Calculated properties

r2SCAN predicts that Ag$_{2}$MnGe$_{2}$O$_{6}$ [Fdd2] has a largest on-site spin moment of 4.470 μB.